1. CaAs2 [Pnma], (010) surface, 7.6 Å film: r2SCAN surface formation energy 0.49 J m-2
2. tetragonal NaCuC2 [P4/mmm, #123], (110) face, 15.8 Å film: r2SCAN E_vac − E_VBM 5.23 eV
3. NbCrN [P4/nmm], (110) surface, 8.5 Å film: optB88-vdW work function Φ 3.70 eV
4. rhombohedral AgSb2Te4 [R-3m, #166], 2D sheet, 1 layer: optB88-vdW cleavage energy 0.43 J m-2
5. triclinic GaSn7Si6Ge10 [P1, #1], far pair: r2SCAN (remark: doubtful) electronic density of states near the Fermi level (within about 0.4 eV) 0.108 states/eV per atom
6. YRuO3 [Pnma], (100) surface, 5.8 Å film: HSE06 E_vac − E_VBM 5.16 eV
7. hexagonal ordered Rb0.5K0.5ScS2 [P-6m2, #187], Lu-for-Sc substitution (LuSc), 1 in 8: HSE06 calculated largest gap near E_F 2.882 eV, calculated occupied-unoccupied gap 2.882 eV
8. orthorhombic Sc3CuO [Cmcm, #63]: MACE-MPA-0 (machine-learned potential) (remark: without LO-TO splitting) top zone-centre optical mode 326 1/cm